{"formula": "AuCu3-type PuAl3", "xc": "PBEsol", "net spin moment [Bohr magnetons per atom]": 0.00}
{"formula": "Nb2MoCo", "sg": "P4/mmm, no. 123", "xc": "RPA@PBEsol", "remark": "doubtful: it includes the strain energy of another functional's geometry", "formation energy [eV atom⁻¹]": -0.07}
{"formula": "Ga2Al5As4Bi3", "sg": "R3m, no. 160", "xc": "HSE12s+SOC", "computed band gap E_g [eV]": 0.22}
{"formula": "ordered ZrTaSi0.25Ge0.75", "sg": "Pm, no. 6", "xc": "PET-OMAD-S (machine-learned potential)", "remark": "without LO-TO splitting", "highest Γ-point phonon frequency [cm^-1]": 375}
{"formula": "CaSnO3", "sg": "R-3", "case": "-1.5% biaxial strain in the (0001) plane", "xc": "PBEsol", "effective mass of electrons [m₀]": 0.38}
{"formula": "Hg3TeSe2", "sg": "Cmc21, no. 36", "case": "-1% strain applied along the [001] axis", "xc": "r2SCAN", "longest Se bond length in the first coordination shell [Å]": 2.691, "avg. transverse strain ε_T [%]": 0.308}
{"formula": "orthorhombic Cu2ZnSiSe4", "xc": "rSCAN", "computed lowest direct bandgap [eV]": 0.910, "lab value": "smallest direct gap = 2.35 eV (wurtz-stannite, 300 K)"}
{"formula": "CrPTe3", "sg": "C2/m, no. 12", "case": "under biaxial strain of -2% in the (001) plane", "xc": "LDA", "net spin moment [Bohr magnetons per atom]": 0.55}
{"formula": "TiNbRu2Co2", "sg": "Imm2, no. 44", "case": "under biaxial strain of +1.5% in the (010) plane", "xc": "r2SCAN", "computed band gap E_g [eV]": 0.00}
{"formula": "GaLuO3", "sg": "R3m", "xc": "PBEsol", "direction-averaged hole mass m_h (harmonic mean) [m₀]": 1.678}
{"formula": "Zr5Mn4Ru", "sg": "P4/mmm", "case": "on the lattice of Nb5Mn4Ru", "xc": "PBEsol+DMFT", "maximum long-time d-shell magnetic moment in the paramagnetic phase [Bohr magnetons]": 0.469, "largest equal-time local magnetic moment of any d shell [Bohr magnetons]": 1.905, "quasiparticle mass enhancement 1/Z": 1.372}
{"formula": "SrPtS2O", "sg": "Cmcm, no. 63", "xc": "rMS-RPBEl", "effective mass of electrons [m₀]": 0.64}
{"formula": "MgCd3Te4", "sg": "I-42m", "case": "-0.75% biaxial strain in the (110) plane", "xc": "PBEsol", "mean atomic volume [Å³ per atom]": 33.7}
{"formula": "FeIr4", "sg": "C2/m, no. 12", "case": "under biaxial strain of -3% in the (001) plane", "xc": "PET-OMat-S (machine-learned potential)", "energy difference ΔE with respect to the unstrained lattice [meV atom⁻¹]": 54.70, "direction-averaged in-plane stress σ_ip (positive for tension) [GPa]": -22.30}
{"formula": "ordered Hf0.5Zr0.5SeTe", "sg": "P-3m1, no. 164", "case": "under biaxial strain of -1% in the (0001) plane", "xc": "r2SCAN+D3(BJ)", "relative change in the (0001) interplanar spacing [%]": 0.582}
{"formula": "MgPbZnSe3", "sg": "P3m1, no. 156", "xc": "PBEsol", "mean atomic volume [Å³ per atom]": 22.2}